Simulation summary

amorphous form of InGaZnO₄, O atom (bonded to 2 Ga; to 2 Ga and 1 Zn without the defect; 2.98 Å from the defect) at interstitial H (charge -1; as a hydroxyl; nearest metals Zn at 2.6 Å, Ga at 2.7 Å, In at 2.7 Å, Zn at 2.8 Å and Ga at 2.8 Å) | LAK on r2SCAN geometries (remark: such values missed their lab check; a learned potential made the glass; metals trap two of the electrons, and in HSE06 such forms are almost never as stable as charge +1) | C_Q(¹⁷O) -6.48 MHz